Calculated properties

Compound & Symmetry & Case & measured & Theory & Remark & Result \\
\hline
Cu2Sb & P4/nmm & (001) surface, 6.2 Å film & - & DFT-PBEsol & doubtful: it includes the strain energy of another functional's geometry & surface energy per unit area 0.81 J/m^2 \\
BaO6Sb2 & P-31m, no. 162 & neutral Sb vacancy, 27 atoms per supercell, pure elements as reference & - & DFT-PBEsol & - & ΔEf 13.54 eV \\
LiO4Br & - & Se substituting for Br in a sheet, 1 in 4 & - & DFT-HSE06 & - & ionization potential (IP) 9.49 eV \\
HgZnSSe & P3m1 & Sb substituting for Se, 1 in 9 & - & DFT-PBEsol & doubtful & net magnetic moment of the simulation cell (spin only) 0.499 μ_B; maximum spin magnetic moment on a single atom 0.087 μ_B \\
V2TaMoC4 & C2/m & (010) surface, 6.0 Å film & - & PET-OMAD-S (machine-learned potential) & - & surface energy per unit area 2.97 J/m^2 \\
Sb2S2BrI & - & sheet & - & DFT-PBEsol & - & ionization potential (IP) 5.65 eV \\
Pb2ZrTiO6 & I4mm & Sb substituting for Pb, 1 in 8 & - & DFT-PBE & doubtful: the moment doesn't fit the electron count, so bands are partly filled on this k-mesh & net magnetic moment of the simulation cell (spin only) 0.704 μ_B; maximum spin magnetic moment on a single atom 0.205 μ_B \\
ordered PtS0.5Se0.5Te & Pm, no. 6 & neutral Pt antisite on the Te site (site 1 of 2), 24 atoms/cell & - & DFT-r2SCAN & - & near-Fermi-level density of states (DOS, window half-width ≈ 0.4 eV) 0.271 states/eV per atom \\
ordered Na0.5Li3.5B2O5 & P1, no. 1 & - & - & DFT-r2SCAN & doubtful: it includes the strain energy of another functional's geometry & formation energy referenced to the C2/c phases of Na4B2O5 and Li4B2O5 13.29 meV/atom \\
NbSi2 & P3212, no. 153 & - & - & LAK & - & near-Fermi-level density of states (DOS, window half-width ≈ 0.4 eV) 0.293 states/eV per atom \\
NaS2Y(11-20) surface & R-3m, no. 166 & 6.0 Å slab & - & DFT-PBE & - & ionization potential (IP) 4.56 eV \\
Sn2SiGe3 & P3m1 & As substituting for Ge (next to 1 Si and 3 Sn), 1 in 12 & - & PET-MAD-S 1.6 (machine-learned potential) & - & substitutional energy -0.05 eV \\
B5NP4 & Cm, no. 8 & neutral B vacancy (site 1 of 5), 30 atoms/cell & - & PBE+D3(BJ) & doubtful & net magnetic moment of the simulation cell (spin only) 0.029 μ_B; maximum spin magnetic moment on a single atom 0.008 μ_B \\
quartz (O2Si) & P3121, no. 152 & (0001) surface, 12.7 Å slab & O2Si (quartz, P3121): mean surface energy = 0.78 J/m² (powder) & DFT-PBEsol & - & surface energy per unit area 2.35 J/m^2 \\
AuPd(1 1 0) surface & P4/nmm, no. 129 & 6.1 Å slab & - & DFT-r2SCAN & doubtful: it includes the strain energy of another functional's geometry & surface energy per unit area 1.47 J/m^2 \\
ordered BeCd0.5Zn0.5Se2 & Cm, no. 8 & - & - & DFT-r2SCAN & - & electron band mass 0.19 m_e \\
S2Sn & Pa-3, no. 205 & - & S2Sn (P-3m1): band gap = 2.1 eV (n-type) & revTPSS & doubtful: the cells may differ in a second way, such as a distortion that only some of them made, so their differences needn't come from the stated change & calculated band gap 0.00 eV \\
C3Fe9GeIn2 & P-3m1, no. 164 & - & - & LAK & doubtful: it includes the strain energy of another functional's geometry & formation energy referenced to the Pm-3m phases of Fe3InC and Fe3GeC -81.47 meV/atom \\
B2 W0.5Mo0.5(1 1 0) surface & Pm-3m, no. 221 & 11.1 Å slab & - & DFT-PBEsol & - & surface energy per unit area 3.36 J/m^2 \\
AgCuI2(11-20) surface & P3m1, no. 156 & 10.8 Å slab & - & DFT-PBEsol & - & electron affinity 3.63 eV \\
ordered Ge0.5Si2.5N4 & Pm, no. 6 & neutral N vacancy (site 8 of 8), 28 atoms/cell & - & DFT-r2SCAN & doubtful & net magnetic moment of the simulation cell (spin only) 0.500 μ_B; maximum spin magnetic moment on a single atom 0.118 μ_B \\
La3Nb2O14Y3 & C2, no. 5 & - & - & DFT-r2SCAN & - & average nearest-neighbor distance around La (CN = 7) 2.506 Å; average nearest-neighbor distance around Y (CN = 7) 2.397 Å \\
AgIO4 & I-42m, no. 121 & Te on the I site, -1% biaxial strain in the (001) plane (indexed on the ordered cell), 25% Te doping & undoped AgIO4 (I41/a): optical gap = 1.69 eV (powder, direct, UV-vis diffuse reflectance) & DFT-HSE06 & doubtful & calculated widest gap in the density of states around EF 1.029 eV; net magnetic moment of the simulation cell (spin only) 0.997 μ_B; maximum spin magnetic moment on a single atom 0.229 μ_B \\
AgCdO4V & Pnma, no. 62 & - & - & DFT-PBE & - & formation energy from the elements -1.57 eV/atom \\